Relaxed structures from a DFT study of Si on O's site in MgZnO2 (Pmc21)

They can include metastable forms and reference structures, such as a clean host or a free molecule. Learned potentials proposed many of the starting structures, and made any amorphous part.

A periodic cell (Mg40O79SiZn40, charge +3, atomic moments summing to 0.6 μB), relaxed in r2SCAN:
160
Lattice="13.0582 0 0 6.5291 5.614 -10.3053 6.5291 11.228 5.1527" pbc="T T T"
O 8.226 7.465 -9.436
Zn 11.536 7.563 -7.778
Mg 13.066 10.313 -7.776
Mg 9.722 4.675 -7.745
Mg 13.052 4.676 -7.731
Mg 16.359 4.669 -7.743
Si 8.25 7.415 -7.744
Zn 17.886 7.405 -7.652
Zn 14.644 7.507 -7.738
Mg 19.558 10.194 -7.702
Mg 9.815 10.27 -7.685
Mg 16.311 10.267 -7.696
Zn 6.588 5.604 -7.173
O 9.683 6.707 -7.214
O 8.187 9.025 -7.245
O 13.019 6.533 -7.105
O 16.219 6.522 -7.109
O 17.936 9.303 -7.11
O 11.447 9.392 -7.133
O 14.659 9.382 -7.131
O 19.599 12.068 -7.116
O 22.86 12.14 -7.098
O 13.05 12.171 -7.126
O 16.281 12.158 -7.091
Zn 14.777 15.053 -5.284
Zn 24.381 15.059 -5.283
Zn 4.889 3.773 -5.206
Zn 8.136 3.754 -5.16
Zn 11.442 3.751 -5.154
Zn 14.69 3.755 -5.172
Mg 13.054 12.174 -5.175
Zn 17.972 14.992 -5.162
Zn 21.194 14.994 -5.156
Mg 9.787 6.601 -5.126
Mg 13.05 6.571 -5.136
Mg 16.28 6.581 -5.146
Zn 11.465 9.366 -5.135
Zn 14.675 9.364 -5.14
Zn 17.887 9.405 -5.125
Mg 19.575 12.197 -5.15
Mg 22.9 12.249 -5.125
Mg 16.248 12.254 -5.12
Zn 8.156 9.37 -5.046
O 6.517 4.715 -4.567
O 9.772 4.717 -4.619
O 16.328 4.699 -4.564
O 11.413 7.488 -4.568
O 9.793 10.34 -4.589
O 19.58 10.307 -4.571
O 17.923 13.11 -4.568
O 21.228 13.103 -4.574
O 13.06 15.881 -4.613
O 22.827 15.954 -4.564
O 13.062 4.699 -4.538
O 8.18 7.506 -4.523
O 14.659 7.495 -4.539
O 17.839 7.553 -4.474
O 13.052 10.348 -4.521
O 16.272 10.385 -4.521
O 19.576 15.95 -4.548
O 16.329 15.967 -4.548
Mg 6.462 6.648 -4.422
O 11.526 13.216 -4.438
O 14.569 13.237 -4.409
Mg 13.022 14.453 -3.302
Zn 4.874 1.858 -2.615
Zn 8.172 1.86 -2.586
Zn 14.662 1.859 -2.602
Mg 6.517 4.556 -2.556
Mg 9.808 4.644 -2.613
Mg 13.056 4.65 -2.563
Mg 16.299 4.64 -2.593
Zn 11.457 7.489 -2.562
Zn 14.648 7.497 -2.557
Mg 9.772 10.234 -2.588
Mg 13.052 10.31 -2.551
Mg 16.314 10.272 -2.55
Mg 19.562 10.286 -2.574
Zn 21.16 13.128 -2.593
Zn 17.979 13.153 -2.591
Zn 11.45 1.871 -2.539
Zn 8.259 7.507 -2.48
Zn 17.783 7.54 -2.473
Zn 11.219 12.98 -2.402
Zn 14.842 13.004 -2.393
O 6.498 6.527 -2.199
O 11.511 14.947 -2.065
O 4.863 3.728 -1.992
O 8.18 3.742 -2.005
O 11.424 3.751 -1.97
O 9.829 6.505 -1.969
O 8.132 9.374 -1.996
O 11.42 9.382 -1.997
O 14.675 9.388 -1.973
O 17.944 9.396 -1.955
O 19.559 12.16 -1.989
O 13.047 12.258 -1.994
O 17.895 15.037 -1.998
O 21.231 14.994 -2.005
O 14.515 15.076 -2.048
O 14.684 3.719 -1.943
O 13.048 6.515 -1.938
O 16.251 6.49 -1.929
O 9.658 12.072 -1.932
O 16.415 12.133 -1.9
Mg 6.512 6.575 -0.135
Mg 3.313 0.968 -0.035
Mg 6.538 0.964 -0.044
Mg 9.785 0.993 0.005
Zn 11.413 3.742 0.015
Zn 4.894 3.762 -0.01
Zn 8.179 3.755 -0.002
Zn 14.699 3.824 -0.001
Mg 9.808 6.548 0.01
Mg 13.047 6.552 0.038
Mg 16.292 6.556 0.035
Zn 11.417 9.333 0.004
Zn 14.673 9.346 0.017
Zn 8.141 9.372 0.012
Zn 17.948 9.386 0.039
Mg 9.743 12.162 0.041
Mg 13.042 12.192 0.021
Mg 19.574 12.201 -0.018
Mg 13.043 0.937 0.075
Mg 16.359 12.181 0.079
O 6.526 4.728 0.54
O 8.137 7.457 0.504
O 17.956 7.463 0.524
O 11.393 13.107 0.537
O 14.693 13.107 0.544
O 4.907 1.876 0.574
O 8.142 1.88 0.579
O 9.797 4.691 0.637
O 13.067 4.661 0.647
O 11.421 7.462 0.619
O 14.675 7.468 0.619
O 9.787 10.293 0.593
O 13.039 10.318 0.578
O 16.301 10.307 0.612
O 19.583 10.339 0.609
O 17.973 13.115 0.625
O 21.194 13.106 0.591
O 11.436 1.863 0.65
O 3.261 4.679 0.661
Zn 4.893 7.468 2.509
Zn 8.146 7.465 2.492
Mg 9.811 10.257 2.545
Zn 11.424 7.451 2.608
Zn 14.674 7.479 2.6
Mg 13.045 10.262 2.553
Mg 16.285 10.274 2.568
Mg 19.584 10.295 2.576
O 8.167 9.35 3.097
O 17.937 9.356 3.094
O 13.046 12.15 3.131
O 11.424 9.349 3.167
O 14.669 9.36 3.167
O 9.771 12.136 3.17
O 16.328 12.146 3.176
O 19.607 12.148 3.267

A periodic cell (Mg16O31SiZn16, charge +6), relaxed in HSE06 with forces of up to 0.15 eV/Å left:
64
Lattice="-6.5291 5.614 5.1527 -6.5291 5.614 -5.1527 -6.5291 -5.614 5.1527" pbc="T T T"
Mg -9.67 4.728 -2.57
O -5.172 4.01 -2.203
O -7.746 4.001 -2.137
O -9.721 6.555 -1.897
Si -6.439 4.803 -1.533
Zn -11.124 9.392 -0.324
Mg -9.783 1 -0.054
Mg -6.425 0.939 0.009
Zn -11.405 3.793 0.01
Mg -12.999 6.542 0.026
O -12.991 10.235 -0.04
Mg -3.157 0.997 0.058
O -6.458 4.698 0.12
Mg -9.781 6.671 0.059
Zn -8.265 3.794 0.412
O -8.11 1.892 0.494
O -11.384 1.862 0.638
O -4.83 1.873 0.586
Zn -4.694 3.75 0.577
O -13.001 4.726 0.649
O -9.815 4.804 0.63
O -11.474 7.696 0.709
Mg -12.969 8.966 1.411
Mg -9.835 -1.237 2.42
Zn -7.739 1.958 2.392
Zn -11.741 2.071 2.482
Mg -6.48 -0.969 2.627
Zn -4.795 1.743 2.569
Zn -14.728 1.921 2.597
Mg -16.129 4.676 2.608
Mg -13.016 4.713 2.601
Mg -9.845 4.715 2.581
Zn -11.298 7.335 2.695
O -8.18 3.728 2.914
O -4.782 3.746 2.865
Zn -14.604 7.547 2.886
Mg -6.475 4.698 3.072
O -16.246 6.612 3.059
O -8.191 -1.782 3.199
O -4.77 -1.772 3.213
O -6.466 0.918 3.233
O -14.571 3.745 3.218
O -11.41 3.76 3.216
O -12.978 6.607 3.2
O -9.701 6.558 3.245
O -12.975 0.801 3.351
Zn -8.357 3.785 4.895
Mg -6.488 -4.613 5.098
Zn -8.074 -1.843 5.173
Zn -14.562 3.799 5.183
Zn -11.39 3.826 5.211
Mg -13.004 1.151 5.486
O -16.263 4.766 5.694
O -8.056 -3.72 5.807
O -9.661 -0.797 5.777
O -14.706 1.953 5.809
O -11.309 1.959 5.785
O -12.996 4.744 5.824
O -9.729 4.74 5.768
Mg -9.625 1.114 5.875
O -7.923 2.103 5.921
Zn -14.656 1.947 7.776
Zn -11.411 2.026 7.786
O -12.999 1.003 8.209

A periodic cell (Mg16O31SiZn16, charge +5, net moment 1 μB), relaxed in HSE06:
64
Lattice="-6.5291 5.614 5.1527 -6.5291 5.614 -5.1527 -6.5291 -5.614 5.1527" pbc="T T T"
Mg -9.663 4.73 -2.558
O -7.738 3.995 -2.185
O -5.164 3.995 -2.185
O -9.734 6.573 -1.914
Si -6.452 4.793 -1.544
Zn -11.095 9.397 -0.321
O -12.988 10.238 -0.051
Mg -9.774 0.995 0.016
Mg -6.461 0.962 0.038
Zn -11.39 3.775 0.014
Mg -12.984 6.538 0.007
Mg -9.784 6.668 0.05
Mg -3.161 1.002 0.065
O -6.468 4.685 0.113
O -8.118 1.868 0.578
O -4.832 1.876 0.576
Zn -8.239 3.757 0.56
Zn -4.697 3.75 0.576
O -12.99 4.729 0.649
O -9.801 4.803 0.629
O -11.391 1.871 0.652
O -11.483 7.696 0.7
Mg -12.971 8.967 1.403
Mg -9.812 -1.032 2.525
Mg -6.474 -0.957 2.625
Zn -8.078 1.79 2.554
Zn -4.842 1.76 2.568
Zn -14.696 1.927 2.608
Zn -11.49 1.971 2.566
Mg -16.127 4.743 2.573
Mg -13.002 4.693 2.609
Mg -9.855 4.742 2.586
Zn -11.306 7.398 2.726
Zn -14.65 7.488 2.793
O -8.177 3.743 2.885
O -4.759 3.767 2.859
Mg -6.466 4.686 3.063
O -8.178 -1.786 3.201
O -4.769 -1.785 3.203
O -6.496 0.939 3.217
O -14.594 3.768 3.211
O -11.396 3.754 3.223
O -16.26 6.603 3.187
O -12.99 6.614 3.202
O -9.711 6.577 3.249
O -12.964 0.795 3.349
Zn -8.351 3.811 4.871
Mg -6.475 -4.601 5.094
Zn -8.054 -1.851 5.173
Zn -14.583 3.806 5.188
Zn -11.391 3.83 5.213
Mg -9.62 1.108 5.445
Mg -12.997 1.138 5.498
O -9.663 -0.788 5.739
O -16.264 4.749 5.746
O -8.057 -3.722 5.804
O -14.7 1.944 5.79
O -11.29 1.947 5.77
O -12.997 4.741 5.817
O -9.725 4.742 5.771
O -7.939 2.092 5.878
Zn -14.665 1.962 7.761
Zn -11.345 1.991 7.766
O -12.994 1.003 8.177

A periodic cell (Mg16O31SiZn16, charge +4), relaxed in HSE06:
64
Lattice="-6.5291 5.614 5.1527 -6.5291 5.614 -5.1527 -6.5291 -5.614 5.1527" pbc="T T T"
Mg -9.697 4.701 -2.559
O -7.921 3.896 -2.057
O -5.031 3.811 -2.028
O -9.777 6.57 -1.939
Zn -6.361 5.37 -1.683
Zn -11.259 9.435 -0.201
Mg -6.51 0.981 0.005
Zn -11.429 3.847 0.02
Zn -8.161 3.811 -0.009
Mg -13.055 6.582 0.014
Mg -9.845 6.657 0.047
Mg -9.781 0.977 0.093
Mg -3.244 0.963 0.056
Zn -4.827 3.771 0.061
O -13.031 10.277 0.277
O -8.151 1.926 0.535
O -6.5 4.829 0.452
O -4.877 1.9 0.559
O -13.037 4.725 0.646
O -9.796 4.744 0.582
O -11.533 7.651 0.722
O -11.457 1.842 0.911
Mg -13.016 8.989 1.724
Zn -4.907 1.841 2.544
Zn -8.092 1.898 2.49
Zn -14.841 1.996 2.529
Mg -9.809 4.616 2.524
Mg -9.864 -0.933 2.588
Mg -6.524 -0.938 2.587
Si -11.459 1.805 2.593
Mg -6.516 4.633 2.634
Mg -13.069 4.653 2.599
Zn -11.316 7.402 2.733
Zn -14.758 7.431 2.751
O -4.841 3.747 3.022
O -10.022 1.099 3.102
O -11.459 3.411 3.073
O -8.189 3.738 3.058
O -8.206 -1.772 3.195
O -4.842 -1.798 3.226
O -6.562 0.941 3.194
O -14.695 3.787 3.18
O -9.768 6.444 3.243
O -13.038 6.556 3.174
O -16.353 6.548 3.292
Zn -8.271 3.838 4.993
Mg -6.539 -4.661 5.09
Zn -8.135 -1.816 5.166
Mg -9.73 1.081 5.196
Zn -14.69 3.798 5.175
Zn -11.435 3.774 5.242
O -8.118 -3.726 5.747
O -9.754 -0.806 5.698
O -13.038 4.72 5.745
O -11.34 1.939 5.822
O -14.776 1.954 5.83
O -16.312 4.746 5.793
O -9.812 4.71 5.761
Mg -13.066 1.126 5.942
O -8.055 2.03 5.878
Mg -9.767 -0.891 7.675
Zn -14.81 1.977 7.827
Zn -11.32 1.982 7.807
O -13.049 0.99 8.147

A periodic cell (Mg16O31SiZn16, charge +3, net moment 1 μB), relaxed in HSE06 with forces of up to 0.15 eV/Å left:
64
Lattice="-6.5291 5.614 5.1527 -6.5291 5.614 -5.1527 -6.5291 -5.614 5.1527" pbc="T T T"
Mg -9.738 4.678 -2.536
O -8.135 3.621 -2.052
O -5.06 3.854 -2.041
O -9.885 6.562 -1.931
Zn -8.112 3.833 -0.082
Mg -9.746 0.974 0.049
Mg -6.498 1.016 -0.029
Zn -4.931 3.834 -0.01
Zn -11.391 3.87 -0.025
Mg -13.05 6.566 -0.004
Mg -9.85 6.666 0.039
Zn -11.339 9.474 -0.05
Mg -13.048 1.015 0.058
Mg -3.229 1.004 0.101
O -8.133 1.93 0.541
O -4.881 1.947 0.551
O -13.025 4.715 0.629
O -9.77 4.765 0.592
O -6.532 4.769 0.636
O -11.54 7.633 0.752
O -13.041 10.374 0.753
O -11.323 1.943 0.854
Mg -13.109 8.768 1.927
Si -11.283 1.888 2.535
Zn -4.936 1.89 2.546
Zn -8.025 1.977 2.491
Mg -9.721 4.655 2.541
Mg -9.844 -0.913 2.623
Mg -6.537 -0.932 2.561
Mg -13.061 4.649 2.585
Mg -6.505 4.722 2.599
Zn -12.871 -0.029 2.744
Zn -14.748 1.845 2.667
Zn -14.907 7.308 2.727
Zn -11.226 7.396 2.729
O -9.87 1.173 3.095
O -11.371 3.475 3.052
O -13.032 6.609 3.115
O -4.889 -1.85 3.177
O -8.198 -1.789 3.197
O -6.556 0.933 3.188
O -14.69 3.754 3.179
O -8.121 3.788 3.186
O -4.912 3.757 3.175
O -16.47 6.436 3.259
O -9.702 6.473 3.277
Zn -8.223 3.878 5.11
Zn -8.147 -1.832 5.18
Mg -9.739 1.074 5.189
Zn -14.704 3.806 5.173
Mg -13.12 1.035 5.33
Zn -11.424 3.772 5.26
O -9.786 -0.82 5.684
O -11.421 1.896 5.747
O -13.036 4.743 5.704
O -8.123 -3.696 5.83
O -14.75 1.948 5.82
O -9.821 4.73 5.778
O -16.31 4.76 5.826
O -8.059 1.997 5.862
Mg -9.816 -1.004 7.672
Zn -11.458 1.902 7.747
Zn -14.668 1.939 7.805
O -13.052 0.969 8.408

A periodic cell (Mg16O31SiZn16, charge +2), relaxed in HSE06 with forces of up to 0.11 eV/Å left:
64
Lattice="-6.5291 5.614 5.1527 -6.5291 5.614 -5.1527 -6.5291 -5.614 5.1527" pbc="T T T"
Mg -9.72 4.684 -2.525
O -8.178 3.539 -2.041
O -5.003 3.776 -2.013
O -9.996 6.552 -1.913
Zn -8.091 3.84 -0.096
Zn -11.343 9.475 -0.055
Mg -9.707 0.984 0.003
Mg -6.487 0.982 -0.035
Zn -4.938 3.83 -0.008
Zn -11.367 3.881 -0.039
Mg -13.056 6.577 0.011
Mg -9.869 6.672 0.044
Mg -13.03 1.043 0.076
Mg -3.227 0.995 0.115
O -8.098 1.927 0.529
O -4.888 1.935 0.55
O -13.018 4.71 0.621
O -9.751 4.777 0.59
O -6.526 4.768 0.667
O -13.044 10.38 0.683
O -11.248 1.984 0.79
O -11.55 7.644 0.75
Mg -13.096 8.939 2.002
Si -11.21 1.845 2.487
Zn -4.978 1.9 2.538
Zn -8.005 1.991 2.478
Mg -9.722 4.655 2.536
Mg -9.86 -0.901 2.614
Mg -6.532 -0.933 2.572
Mg -13.049 4.578 2.576
Mg -6.503 4.744 2.628
Zn -14.843 7.249 2.666
Zn -11.256 7.39 2.73
Zn -12.941 0.243 2.841
Zn -14.795 1.782 2.751
O -11.332 3.452 3.031
O -9.774 1.188 3.078
O -13.02 6.512 3.131
O -4.883 -1.853 3.164
O -8.204 -1.771 3.202
O -6.569 0.927 3.2
O -14.709 3.744 3.179
O -8.114 3.805 3.177
O -4.915 3.766 3.168
O -16.449 6.429 3.221
O -9.72 6.462 3.291
Zn -8.218 3.86 5.104
Zn -8.152 -1.832 5.186
Mg -9.762 1.066 5.165
Zn -11.418 3.747 5.237
Zn -14.708 3.8 5.169
Mg -13.197 1.034 5.356
O -9.793 -0.822 5.683
O -11.456 1.872 5.731
O -13.031 4.717 5.716
O -8.129 -3.688 5.835
O -8.091 1.976 5.823
O -9.82 4.713 5.78
O -16.311 4.776 5.811
O -14.8 1.971 5.877
Mg -9.815 -1.013 7.663
Zn -11.439 1.902 7.733
Zn -14.696 1.95 7.846
O -13.05 0.995 8.415

A periodic cell (Mg16O31SiZn16, charge +1, net moment 1 μB), relaxed in HSE06 with forces of up to 0.11 eV/Å left:
64
Lattice="-6.5291 5.614 5.1527 -6.5291 5.614 -5.1527 -6.5291 -5.614 5.1527" pbc="T T T"
Mg -6.493 4.57 -2.606
O -9.651 6.614 -2.077
O -4.838 3.68 -2.025
O -8.156 3.807 -1.98
Mg -3.379 0.911 -0.06
Zn -11.479 3.957 -0.095
Mg -9.731 6.608 -0.09
Zn -8.178 3.737 0.001
Zn -4.913 3.757 -0.004
Mg -9.861 0.992 0.06
Mg -6.571 0.966 0.057
Zn -11.422 9.357 0.076
O -9.81 4.726 0.531
O -8.235 1.856 0.634
O -4.934 1.872 0.579
O -11.574 2.006 0.599
O -13.129 4.773 0.559
O -11.377 7.461 0.561
O -13.077 10.39 0.578
O -6.574 4.548 0.749
Si -12.198 2.225 2.187
Zn -14.613 2.033 2.376
Mg -6.517 -0.937 2.527
Mg -3.227 -0.884 2.53
Zn -4.827 1.884 2.545
Mg -9.834 4.585 2.487
Mg -13.24 4.768 2.533
Zn -11.446 7.412 2.538
Mg -9.694 -1.057 2.567
Zn -8.169 1.811 2.62
Mg -6.583 4.489 2.689
Mg -16.432 4.678 2.69
Zn -14.666 7.529 2.695
O -11.583 3.667 2.913
O -8.074 -1.927 3.127
O -4.867 -1.808 3.116
O -6.456 0.928 3.126
O -9.864 6.41 3.136
O -8.264 3.686 3.215
O -14.799 3.862 3.223
O -16.354 6.588 3.225
O -13.07 6.555 3.245
O -4.935 3.711 3.266
O -9.447 0.642 3.511
Zn -11.383 0.736 3.693
Mg -6.646 -4.648 4.967
Zn -8.218 -1.841 5.105
Mg -6.493 1.021 5.087
Zn -11.465 3.695 5.101
Zn -14.711 3.743 5.157
Zn -8.197 3.763 5.187
O -8.282 -3.761 5.459
Mg -9.548 0.891 5.451
O -11.334 1.806 5.685
O -13.039 4.667 5.707
O -9.872 4.653 5.707
Mg -13.077 0.86 5.832
O -14.698 1.882 5.79
O -16.343 4.746 5.783
O -9.811 -0.978 5.893
O -8.021 1.943 5.877
Zn -11.367 1.953 7.745
Zn -14.832 1.841 7.79
O -13.035 0.876 8.099

A periodic cell (Mg16O31SiZn16), relaxed in HSE06 with forces of up to 0.20 eV/Å left:
64
Lattice="-6.5291 5.614 5.1527 -6.5291 5.614 -5.1527 -6.5291 -5.614 5.1527" pbc="T T T"
Mg -6.506 4.212 -2.703
Mg -9.749 4.678 -2.571
O -8.215 3.55 -2.087
O -4.818 3.543 -2.052
O -9.93 6.547 -2.057
Mg -6.491 0.945 -0.083
Zn -8.016 3.836 -0.117
Zn -4.999 3.819 -0.066
Mg -9.712 6.614 -0.099
Mg -9.684 0.952 -0.015
Zn -11.353 3.891 -0.022
Zn -11.322 9.315 0.049
Mg -3.304 0.947 0.055
Mg -13.053 1.015 0.071
O -8.087 1.905 0.493
O -4.924 1.905 0.545
O -9.692 4.739 0.533
O -13.043 10.311 0.522
O -13.024 4.671 0.594
O -11.409 7.42 0.551
O -11.262 1.949 0.756
O -6.532 4.585 0.946
Zn -8.007 1.982 2.443
Mg -6.537 -0.92 2.535
Si -11.248 1.925 2.466
Zn -4.962 1.906 2.517
Mg -13.061 4.495 2.549
Mg -9.643 4.679 2.49
Zn -14.697 7.284 2.534
Zn -11.374 7.302 2.526
Mg -9.878 -0.886 2.598
Zn -14.812 1.961 2.572
Mg -6.494 4.615 2.896
O -9.792 1.205 2.975
O -11.225 3.558 2.972
O -13.025 6.384 3.113
O -4.901 -1.806 3.18
O -8.197 -1.701 3.199
O -6.558 0.926 3.161
O -4.848 3.724 3.249
O -14.801 3.895 3.153
O -16.389 6.52 3.206
O -8.154 3.738 3.251
O -9.778 6.435 3.253
Zn -12.972 0.855 3.444
Mg -6.533 0.935 5.128
Mg -9.885 1 5.067
Zn -14.702 3.736 5.121
Zn -11.431 3.723 5.145
Zn -8.197 -1.792 5.178
Zn -8.213 3.703 5.203
O -8.196 -3.7 5.651
O -9.855 -0.846 5.68
O -8.205 1.796 5.697
O -13.03 4.686 5.698
O -11.483 1.882 5.781
O -16.303 4.748 5.802
O -9.834 4.665 5.757
Mg -13.172 0.902 6.023
O -14.789 1.962 5.966
Mg -9.885 -0.913 7.658
Zn -11.35 1.97 7.785
Zn -14.846 2.02 7.94
O -13.052 0.995 8.292

A periodic cell (Mg16O31SiZn16, charge -1, net moment 1 μB), relaxed in HSE06 with forces of up to 0.11 eV/Å left:
64
Lattice="-6.5291 5.614 5.1527 -6.5291 5.614 -5.1527 -6.5291 -5.614 5.1527" pbc="T T T"
Mg -6.514 4.234 -2.791
Mg -9.748 4.708 -2.569
O -8.197 3.604 -2.051
O -4.842 3.592 -2.047
O -9.915 6.586 -2.046
Mg -6.526 0.954 -0.071
Zn -8.059 3.813 -0.064
Zn -4.993 3.811 -0.063
Mg -9.707 6.611 -0.087
Mg -9.739 0.95 -0.007
Mg -3.313 0.947 0.007
Zn -11.393 3.847 -0.016
Zn -11.316 9.313 0
Mg -13.056 1.002 0.075
O -11.353 1.938 0.417
O -13.056 10.247 0.419
O -8.123 1.894 0.518
O -4.931 1.893 0.522
O -9.723 4.743 0.538
O -13.055 4.714 0.597
O -11.402 7.434 0.56
O -6.527 4.56 0.914
Zn -11.309 1.934 2.44
Mg -6.527 -0.908 2.524
Zn -8.099 1.903 2.491
Zn -4.959 1.905 2.494
Zn -14.81 1.961 2.468
Mg -9.728 4.682 2.506
Zn -14.726 7.346 2.536
Zn -11.38 7.338 2.535
Mg -9.833 -0.902 2.587
Mg -13.056 4.587 2.564
Mg -6.528 4.598 2.868
O -9.67 0.975 3.111
O -11.344 3.833 3.125
O -14.776 3.857 3.131
O -13.055 6.481 3.122
O -8.16 -1.75 3.173
O -4.892 -1.751 3.167
O -6.528 0.942 3.154
O -8.204 3.724 3.203
O -4.849 3.727 3.204
O -16.341 6.497 3.199
O -9.774 6.483 3.212
Si -13.06 0.862 3.391
Zn -8.189 -1.771 5.143
Mg -9.877 0.998 5.068
Mg -6.529 0.958 5.116
Zn -14.681 3.725 5.112
Zn -11.434 3.721 5.106
Zn -8.264 3.698 5.153
O -8.228 -3.678 5.588
O -9.86 -0.871 5.69
O -8.184 1.821 5.714
O -13.056 4.705 5.704
O -16.301 4.711 5.773
O -9.814 4.703 5.772
Mg -13.07 0.914 5.94
O -14.753 1.946 5.927
O -11.379 1.936 5.912
Mg -9.861 -0.92 7.655
Zn -14.781 1.981 7.903
Zn -11.344 1.98 7.893
O -13.059 0.959 8.263

A periodic cell (Mg16O31SiZn16, charge -2), relaxed in HSE06 with forces of up to 0.20 eV/Å left:
64
Lattice="-6.5291 5.614 5.1527 -6.5291 5.614 -5.1527 -6.5291 -5.614 5.1527" pbc="T T T"
Mg -6.531 4.25 -2.844
Mg -9.732 4.703 -2.565
O -8.203 3.563 -2.055
O -4.858 3.564 -2.055
O -9.935 6.581 -2.038
Mg -6.53 0.944 -0.085
Zn -8.026 3.834 -0.079
Zn -5.034 3.834 -0.079
Mg -9.684 6.61 -0.083
Mg -9.736 0.947 0.009
Mg -3.324 0.947 0.008
Zn -11.388 3.849 -0.009
Zn -11.296 9.287 -0.016
Mg -13.059 0.973 0.256
O -13.059 10.161 0.323
O -11.328 1.955 0.439
O -8.112 1.9 0.512
O -4.948 1.9 0.512
O -9.708 4.742 0.529
O -13.059 4.709 0.602
O -11.394 7.409 0.554
O -6.53 4.609 0.95
Mg -6.53 -0.911 2.529
Zn -14.815 1.942 2.483
Zn -11.304 1.943 2.484
Zn -8.094 1.907 2.483
Zn -4.966 1.907 2.484
Mg -9.715 4.696 2.492
Zn -14.739 7.321 2.533
Zn -11.38 7.321 2.533
Mg -9.857 -0.911 2.588
Mg -13.059 4.553 2.569
Mg -6.53 4.648 2.933
O -9.654 0.968 3.114
O -14.795 3.864 3.132
O -11.323 3.866 3.132
O -13.059 6.455 3.112
O -8.169 -1.738 3.178
O -4.891 -1.738 3.178
O -6.53 0.94 3.155
O -8.21 3.721 3.187
O -4.85 3.721 3.186
O -16.348 6.482 3.22
O -9.77 6.482 3.219
Si -13.059 0.818 3.31
Zn -8.201 -1.765 5.144
Mg -6.53 0.949 5.116
Mg -9.905 0.996 5.069
Zn -14.672 3.695 5.107
Zn -11.446 3.695 5.107
Zn -8.293 3.673 5.137
O -8.261 -3.659 5.592
O -9.881 -0.872 5.681
O -8.195 1.795 5.707
O -13.059 4.704 5.709
Mg -13.058 0.966 5.78
O -16.296 4.7 5.773
O -9.822 4.7 5.773
O -14.769 1.952 5.988
O -11.348 1.952 5.989
Mg -9.874 -0.918 7.645
Zn -14.736 1.964 7.96
Zn -11.382 1.964 7.96
O -13.059 0.981 8.408

A periodic cell (Mg16O31SiZn16, net moment 2 μB), relaxed in HSE06 with forces of up to 0.18 eV/Å left:
64
Lattice="-6.5291 5.614 5.1527 -6.5291 5.614 -5.1527 -6.5291 -5.614 5.1527" pbc="T T T"
Mg -6.578 4.335 -2.804
Mg -9.758 4.666 -2.574
O -8.201 3.572 -2.066
O -4.908 3.659 -2.04
O -9.976 6.528 -2.032
Mg -6.5 0.937 -0.08
Zn -8.021 3.836 -0.094
Mg -9.702 6.613 -0.077
Mg -9.675 0.94 0.012
Mg -3.325 0.933 0.019
Zn -4.994 3.809 -0.033
Zn -11.353 3.892 -0.005
Zn -11.308 9.298 0.003
Mg -13.057 0.994 0.151
O -13.042 10.246 0.39
O -8.082 1.904 0.509
O -4.931 1.897 0.535
O -9.691 4.741 0.533
O -13.029 4.678 0.607
O -11.401 7.426 0.566
O -11.237 1.965 0.771
O -6.523 4.618 0.922
Mg -6.534 -0.936 2.531
Zn -14.895 1.856 2.474
Si -11.251 1.932 2.487
Zn -4.986 1.898 2.508
Zn -8.026 1.972 2.454
Mg -9.659 4.712 2.481
Zn -14.691 7.317 2.538
Zn -11.403 7.39 2.54
Mg -9.869 -0.909 2.574
Mg -13.048 4.518 2.561
Mg -6.494 4.638 2.905
O -9.815 1.164 2.986
O -11.224 3.576 2.956
O -14.759 3.778 3.119
O -13.026 6.403 3.117
O -4.901 -1.803 3.207
O -8.2 -1.706 3.195
O -6.572 0.916 3.161
O -8.173 3.744 3.21
O -4.835 3.718 3.201
O -16.332 6.483 3.239
O -9.815 6.477 3.229
Zn -13.011 0.942 3.438
Mg -6.519 0.938 5.13
Mg -9.875 0.999 5.094
Zn -14.676 3.688 5.107
Zn -8.189 -1.779 5.167
Zn -11.44 3.675 5.151
Zn -8.243 3.686 5.162
O -8.23 -3.69 5.6
O -9.852 -0.855 5.682
O -8.189 1.794 5.698
O -13.03 4.679 5.689
O -9.841 4.665 5.745
O -16.286 4.716 5.78
O -11.371 1.905 5.929
Mg -13.105 0.959 5.958
O -14.786 1.952 6
Mg -9.837 -0.941 7.665
Zn -11.324 1.946 7.886
Zn -14.798 1.993 7.969
O -13.039 1 8.357

A periodic cell (Mg16O31SiZn16, charge +6), relaxed in DD-RSH-CAM with forces of up to 0.14 eV/Å left:
64
Lattice="-6.5291 5.614 5.1527 -6.5291 5.614 -5.1527 -6.5291 -5.614 5.1527" pbc="T T T"
Mg -9.689 4.744 -2.585
O -7.736 4.003 -2.158
O -5.176 4.015 -2.247
O -9.72 6.556 -1.887
Si -6.431 4.804 -1.573
Zn -11.137 9.382 -0.315
Mg -9.777 0.997 -0.053
Mg -6.418 0.935 0.018
Mg -3.165 0.996 0.043
Zn -11.4 3.807 0.002
Mg -13.009 6.54 0.023
O -12.995 10.221 -0.026
O -6.442 4.712 0.069
Mg -9.765 6.651 0.062
Zn -8.235 3.812 0.404
O -8.105 1.9 0.488
O -11.384 1.865 0.62
O -4.827 1.875 0.598
Zn -4.712 3.762 0.613
O -13.003 4.728 0.646
O -9.806 4.795 0.638
O -11.481 7.691 0.711
Mg -12.974 8.949 1.406
Mg -9.831 -1.265 2.387
Zn -7.735 1.977 2.386
Zn -11.74 2.088 2.463
Mg -6.488 -0.952 2.624
Zn -4.796 1.744 2.576
Zn -14.736 1.921 2.59
Mg -16.13 4.681 2.63
Mg -13.022 4.718 2.595
Mg -9.838 4.718 2.581
Zn -11.307 7.313 2.686
O -8.169 3.746 2.921
O -4.791 3.756 2.872
Zn -14.594 7.546 2.901
Mg -6.476 4.713 3.117
O -16.246 6.619 3.06
O -8.196 -1.79 3.188
O -4.779 -1.761 3.204
O -6.47 0.929 3.235
O -14.571 3.744 3.214
O -11.412 3.773 3.212
O -12.977 6.595 3.219
O -9.701 6.558 3.237
O -12.966 0.795 3.318
Zn -8.355 3.784 4.909
Mg -6.494 -4.619 5.122
Zn -8.085 -1.837 5.171
Zn -14.551 3.79 5.178
Zn -11.394 3.824 5.214
Mg -12.991 1.155 5.427
O -16.256 4.755 5.672
O -8.068 -3.723 5.801
O -9.657 -0.807 5.82
O -14.687 1.936 5.804
O -11.315 1.955 5.804
O -12.998 4.744 5.828
O -9.738 4.744 5.761
Mg -9.633 1.1 5.935
O -7.929 2.1 5.94
Zn -14.641 1.93 7.777
Zn -11.427 2.024 7.803
O -12.999 1.007 8.267
